{"compound": "Ba4TiIr2O10", "space_group": "Cmc21", "method": "HSE06", "calculated electronic band gap [eV]": 1.65}
{"compound": "RhPtSb₄", "space_group": "P2₁/c", "method": "r2SCAN", "rhodium 4d density of states at the Fermi energy per eV per rhodium atom": 0.31, "platinum 5d density of states at the Fermi energy per eV per platinum atom": 0.12, "antimony 5s density of states at the Fermi energy per eV per antimony atom": 0.028, "antimony 5p density of states at the Fermi energy per eV per antimony atom": 0.61}
{"compound": "MoFePt₆", "space_group": "P4/mmm", "method": "r2SCAN", "DOS at EF [per eV per atom]": 0.78}
{"compound": "CsDy(C₂O₄)(SO₄)·H₂O", "space_group": "P2₁/c", "method": "r²SCAN+rVV10", "rigidity modulus [GPa]": 21.2, "E-modulus [GPa]": 54.2, "Poisson's ratio (μ)": 0.28, "theoretical density [g/cm^3]": 3.96, "incompressibility K [GPa]": 39.3, "universal anisotropy index A^U": 0.55}
{"compound": "NbVZn₄", "space_group": "F-43m", "method": "r2SCAN", "magnetic moment per atom [μB per atom]": 0.12}
{"compound": "FePd₆Te", "space_group": "P4/mmm", "method": "r2SCAN", "volume per atom [Å^3/atom]": 15.6}
{"compound": "Pd₇As₂Se₂", "space_group": "C2/m", "method": "r2SCAN", "nearest-neighbour bond length d(Pd–Se) [Å]": 2.39, "nearest-neighbour bond length d(Pd–As) [Å]": 2.43}
{"compound": "Y₄CuIn₃", "space_group": "P4/mmm", "method": "r2SCAN", "5p orbital population per In atom (occupied states)": 2.3, "barycentre of the filled part of the In 5p band referenced to the Fermi energy [eV]": -2.16}
{"compound": "Ag₅TeS₆", "space_group": "C2/m", "method": "r2SCAN", "remark": "elastically unstable", "C46 [GPa]": -9.6}
{"compound": "LaScPt₂Zn₂", "space_group": "P-3m1", "method": "r2SCAN", "5d orbital population per La atom (occupied states)": 2.3, "barycentre of the filled part of the La 5d band referenced to the Fermi energy [eV]": -2.38, "4f orbital population per La atom (occupied states)": 0.2, "barycentre of the filled part of the La 4f band referenced to the Fermi energy [eV]": -1.84, "3d orbital population per Sc atom (occupied states)": 1.9, "barycentre of the filled part of the Sc 3d band referenced to the Fermi energy [eV]": -2.49}
{"compound": "LaNi₂GaSn", "space_group": "P4/nmm", "method": "r2SCAN", "magnitude of e²qQ/h at the Ga site [MHz]": 1.84, "max. NQR freq. (Ga) [MHz]": 0.918, "principal component of the electric field gradient at the tin site [×10²¹ V/m²]": 2.69, "η of the EFG at Sn": 0.00}
{"compound": "MnTi₂S₆", "space_group": "C2/m", "method": "r²SCAN+rVV10", "volume per atom [Å^3/atom]": 19.4}
{"compound": "La3Cu4Sn4", "space_group": "Immm", "method": "r2SCAN", "⟨ε2^inter⟩ (800–2500 nm)": 20}
{"compound": "CrIr₃", "space_group": "Pmmn", "method": "r2SCAN", "K0 [GPa]": 297}
{"compound": "RbAlS3", "space_group": "Cc", "method": "r²SCAN+rVV10", "a-axis hole effective mass [m0]": 1.4, "effective hole mass parallel to b [m0]": 1.6, "effective hole mass along the ab-plane normal [m0]": 2.8}
{"compound": "SrMn₆Ge₆", "space_group": "Cmmm", "method": "r2SCAN", "average Bader volume per Sr atom [Å^3]": 16.7, "average Bader volume per Mn atom [Å^3]": 13.2, "average Bader volume per Ge atom [Å^3]": 20.8}
{"compound": "PbTeO₃", "space_group": "P4₁", "method": "r2SCAN", "C11 [GPa]": 53.5, "C12 [GPa]": 34.6, "C13 [GPa]": 19.6, "C33 [GPa]": 67.4, "C44 [GPa]": 25.7, "C66 [GPa]": 34.8}
{"compound": "Mg₇Pt₂Au₂", "space_group": "Imm2", "method": "r2SCAN", "worst-axis resistivity scaling figure of merit ρ0 × λ [×10⁻¹⁶ Ω m²]": 17.5}
{"compound": "hexagonal MnInO₃", "space_group": "P6₃cm", "method": "HSE06", "calculated electronic band gap [eV]": 2.47}
{"compound": "C₁₄H₃₄B₁₈CoOS₄", "space_group": "P1", "method": "r²SCAN+rVV10", "K0 [GPa]": 13}
{"compound": "CsRb₂ThI₈", "space_group": "P2/m", "method": "r²SCAN+rVV10", "DOS at EF [per eV per atom]": 0.045}
{"compound": "ErRh₂Ge₂", "space_group": "I4/mmm", "method": "r2SCAN", "rigidity modulus [GPa]": 69.7, "E-modulus [GPa]": 181, "Poisson's ratio (μ)": 0.30, "theoretical density [g/cm^3]": 10, "incompressibility K [GPa]": 150, "universal anisotropy index A^U": 0.21}
{"compound": "Au₃Ga₂Al", "space_group": "Pmmn", "method": "r2SCAN", "nearest-neighbour bond length d(Au–Al) [Å]": 2.55, "nearest-neighbour bond length d(Au–Ga) [Å]": 2.58}
{"compound": "YbBr₂", "space_group": "Pnnm", "method": "r²SCAN+rVV10", "E above hull [meV/atom]": 16, "cohesion energy [eV atom⁻¹]": 3.90, "theoretical density [g/cm^3]": 5.81, "formation enthalpy with spin-orbit coupling [eV atom⁻¹]": -2.120}